| Formula | Symmetry | Theory | Shortest Mn–O bond length [Å] | Shortest Zn–O bond length [Å] |
|---|---|---|---|---|
| Zn2Mn3O8 (zinc manganese oxide) | C2/m | r²SCAN+U | 1.85 | 1.94 |